Au substituting for W in WAlO4 in C2/m (1 in 6) was studied in DFT-HSE06, where its calculated E_LUMO − E_HOMO equals 1.647 eV, its total magnetic moment per cell equals 1 μ_B and its maximum local spin moment equals 0.514 μ_B.
Within DFT-HSE06, C substituting for N (site 3 of 3) in Ga4Al2N5P in R3 (1 in 10) is found to have a calculated E_LUMO − E_HOMO of 0.000 eV.
A neutral Ni interstitial in Cu2NiSiO5 in C2/m (36-atom cell) was studied in DFT-r2SCAN, where its calculated E_LUMO − E_HOMO equals 0.150 eV.
Within OFR2, In5As4Sb in Cm is found to have a calculated E_LUMO − E_HOMO of 0.000 eV.
Within revTPSS, the Ag(Sn) defect in rutile tin(IV) oxide (1 in 8) is found to have a calculated E_LUMO − E_HOMO of 0.000 eV.
The V(Cl) (q = 0) defect in CsCdCl2Br in P4/mmm, no. 123 (40-atom cell) was studied in DFT-HSE06, where its calculated E_LUMO − E_HOMO equals 0.000 eV.
Within DFT-HSE06, the Ti(Ga) defect in wurtzite gallium monophosphide (1 in 18) is found to have a calculated E_LUMO − E_HOMO of 0.839 eV, a total magnetic moment per cell of 1 μ_B and a maximum local spin moment of 0.825 μ_B.
Within DFT-PBEsol, Ga substituting for Se in AuCuSeS3 in P21/m (12.5% Ga) is found to have a calculated E_LUMO − E_HOMO of 0.000 eV.
The Br(S) defect (site 2 of 3) in BeY3CrS7 in P6_3, no. 173 (1 in 14) was studied in HISS (remark: not the ground state), where its calculated E_LUMO − E_HOMO equals 2.391 eV, its total magnetic moment per cell equals 7 μ_B and its maximum local spin moment equals 3.556 μ_B.
Within mBEEF, In4GaAs3Sb2 in Cm, no. 8 is found to have a calculated E_LUMO − E_HOMO of 0.000 eV.
The Ni(As) (q = 0) defect in Rb2NiAs2 in Cmcm, no. 63 (30-atom cell) was studied in DFT-r2SCAN (remark: doubtful), where its calculated E_LUMO − E_HOMO equals 0.218 eV.
Within PBE0, the Sn(Ga) defect (site 2 of 2) in MnGa2S2Se2 in P1, no. 1 (1 in 10) is found to have a calculated E_LUMO − E_HOMO of 1.436 eV, a total magnetic moment per cell of 24 μ_B and a maximum local spin moment of 4.503 μ_B.